Calculated properties

SrCrNiP2 (space group I-4m2) / MACE-MPA-0 (machine-learned potential) / atomic volume: 17.8 Å³/atom
V₃Ni₅ (space group Pbam, orthorhombic), vanadium-site Nb (Nb_{V}) (next to 8 Ni and 4 V), substitution level 1/12 / DFT (PBEsol) / DOS near EF (about ±0.4 eV): 1.037 states/eV per atom
Bi₂OS₂ (space group P4/nmm, tetragonal) / rev-vdW-DF2 / optical transition energy (median): 2.881 eV
Ga₂PBi (space group I4̄2d, tetragonal), (110) facet, slab thickness = 4.2 Å / hybrid DFT (HSE06) / calculated minimum vertical band gap: 2.121 eV
RaSr₃S₄ (space group Cmmm, orthorhombic), Sr-site Na (Na_{Sr}) (site 1 of 2), substitution level 1/12 / DFT (PBEsol) (remark: doubtful: the moment doesn't fit the electron count, so bands are partly filled on this k-mesh) / calculated maximum bandgap in the neighbourhood of the Fermi energy: 2.256 eV / calculated HOMO-LUMO gap: 0.000 eV
Ga₈PAs₆Sb (space group Pm, monoclinic), As-site Sn (Sn_{As}) (site 6 of 6), substitution level 1/12 / hybrid DFT (HSE06) / calculated maximum bandgap in the neighbourhood of the Fermi energy: 0.501 eV / calculated HOMO-LUMO gap: 0.000 eV
monoclinic As2Se3 (space group P21/c) / r2SCAN+D3(BJ) / calculated maximum bandgap in the neighbourhood of the Fermi energy: 1.599 eV / calculated HOMO-LUMO gap: 1.599 eV [measured: band gap 1.8 eV]
Rb₂Ni₃S₄ (space group Fmmm, orthorhombic), (110) facet, slab thickness = 10.0 Å / HISS (remark: doubtful: a missing or small moment may come from starting with too little spin, or none) / calculated Eg: 0.00 eV
GaAl6P6Sb (space group Cm), Hg substituting for Al (site 4 of 6), 1 in 18 / PBEsol+D3 / calculated HOMO-LUMO gap: 0.000 eV
Na₂ScAgF₆ (space group R3, rhombohedral), neutral vacancy on the Na sublattice (V_{Na}) (site 2 of 2), 30-atom host supercell, chemical potentials taken from the elemental phases / SevenNet-0 (machine-learned potential) (remark: doubtful) / formation enthalpy: 4.21 eV
TaFeCo₄ (space group F4̄3m, cubic), Ta-site Nb (Nb_{Ta}), substitution level 1/4 / HSE12s (remark: doubtful: the cell isn't fully relaxed) / DOS near EF (about ±0.4 eV): 0.421 states/eV per atom / spin polarization near the Fermi level: -25.86 % / total spin moment per cell: 39.16 μB / largest local spin magnetic moment μ_spin: 3.594 μB
Cu4SiGeSe6 (space group Cm) / MACE-MPA-0 (machine-learned potential) / shear sound speed (polycrystalline): 1.994 km/s / Debye temperature from elastic wave velocities: 238.2 K
Ga₄Al₂N₅P (space group R3, rhombohedral), neutral P-on-Al antisite (P_{Al}) (site 2 of 2), periodic cell with 24 atoms / DFT (PBEsol) / calculated maximum bandgap in the neighbourhood of the Fermi energy: 0.678 eV / calculated HOMO-LUMO gap: 0.678 eV
Mg₂Sc₃Cu (space group P4/mmm, tetragonal), (110) facet, slab thickness = 9.2 Å / hybrid DFT (HSE06) (remark: doubtful: it includes the strain energy of another functional's geometry) / E_surf: 1.20 J/m2
TlInCl₆ (space group C2, monoclinic) / BEEF-vdW / atomic volume: 30.1 Å³/atom
Ni₅Si, slab model of the (010) surface, thickness ≈ 11 Å / hybrid DFT (HSE06) / DOS near EF (about ±0.2 eV): 0.238 states/eV per atom / spin polarization near the Fermi level: -1.68 % / largest local spin magnetic moment μ_spin: 0.819 μB
Mg2Sc3Ag3 (space group C2/m), neutral Ag vacancy (14-fold site), 32-atom cell / HISS / DOS near EF (about ±0.4 eV): 0.516 states/eV per atom
Mn₁₀Ge₃Si₃ (space group P6̄2m, hexagonal), neutral vacancy on the Mn sublattice (V_{Mn}) (next to 3 Ge, 2 Mn and 3 Si), periodic cell with 32 atoms / hybrid DFT (HSE06) / DOS near EF (about ±0.4 eV): 0.308 states/eV per atom / spin polarization near the Fermi level: -32.20 % / total spin moment per cell: 62.77 μB / largest local spin magnetic moment μ_spin: 3.754 μB
Hg₃S₂Te (space group Cc, monoclinic), (010) facet, slab thickness = 19.4 Å / MS-PBEl (remark: doubtful: it includes the strain energy of another functional's geometry) / E_surf: 0.06 J/m2
K₂N₂O₅ (space group P1, triclinic), neutral vacancy on the O sublattice (V_{O}) (site 5 of 5), 54-atom host supercell, chemical potentials taken from the elemental phases / BLYP+D3 (remark: doubtful: it includes the strain energy of another functional's geometry) / formation enthalpy: 2.57 eV
Ta₂WB₂ (space group P4/mbm, tetragonal) / DFT (PBEsol) / calculated Eg: 0.00 eV
La5Ag4Cu (space group P4/mmm) / DFT (r2SCAN) / DOS near EF (about ±0.4 eV): 0.967 states/eV per atom
V₃Cr₂Ru (space group P4/mmm, tetragonal) / PET-OMat-S (machine-learned potential) / bulk modulus: 224 GPa
BaAg₂SiS₂Te₂ (space group C2, monoclinic) / DFT (r2SCAN) / heat of formation: -0.84 eV atom⁻¹